r²SCAN predicts that CuAu-type InGaAs2 (at a pressure of 1.5 GPa) has a calculated E_g (direct) of 0.421 eV. When Ga0.5In0.5As (alloy, F-43m) is measured, the band gap is 0.72 eV (polycrystal, 300 K, direct, n = 5e16 to 2.5e18 cm-3, photoconductivity).